Calculated properties

Q: What does r2SCAN meta-GGA give for oxygen vacancy near the a-La2O3/a-HfO2 interface (a-La2O3, 5.8 Å from interface 2, 4-La-bonded site, EF at a-La2O3 VBM, chemical potential from the O2 molecule) (remark: one site in one model; not converged with the cell's size; not checked against measurements)?
A: The formation energy (charge +1) is 3.33 eV.

Q: What does HSE06 on r2SCAN geometries give for an O atom (bonded to 2 In and 1 Ga; 3.99 Å from the defect) at an O vacancy holding one H (charge +1; as H on metal; the missing O was bonded to 2 In and 1 Zn; nearest metals In at 2.0 Å, Zn at 2.1 Å, In at 2.1 Å, Zn at 2.9 Å and Ga at 3.6 Å) in In-Ga-Zn oxide (amorphous, 2:1:2 metal atomic ratio) (remark: such values missed their lab check; a learned potential made the glass)?
A: The quadrupole coupling C_Q of ¹⁷O is 4.50 MHz.

Q: What does r2SCAN meta-GGA give for the point defect C(i) in RuO2 (ruthenia) (No. 136) (most stable position, C coordination: 4 O) (remark: run without spin, though r2SCAN would give the crystal moments)?
A: The vibrational energy ħω of C in the fixed host (lowest of three modes) is 108 meV, the vibrational energy ħω of C in the fixed host (middle of three modes) is 112 meV and the vibrational energy ħω of C in the fixed host (highest of three modes) is 112 meV.

Q: What does r2SCAN meta-GGA give for Be on Ga's site next to N on As's site in zinc-blende GaAs (F-43m) (charge -1, atom: Ga with 1 N at 2.06 Å and 3 As at 2.51 to 2.53 Å, 2.1 Å from the defect)?
A: The Bader charge of Ga (ground state) is 0.87 e and the change in the Bader charge of Ga (from the perfect crystal) is 0.20 e.